| Crystal | Symmetry | Theory | Plasma frequency [eV] | Rms Fermi velocity [×10⁵ m/s] | Resistivity times mean free path [×10⁻¹⁶ Ω m²] | Lowest plasma frequency [eV] | Highest plasma frequency [eV] | Resistivity times mean free path along best axis [×10⁻¹⁶ Ω m²] |
|---|---|---|---|---|---|---|---|---|
| NbMn4P2 | P42/mnm | DFT (r2SCAN) | 2.31 | 2.15 | 21.7 | 1.97 | 2.46 | 19.6 |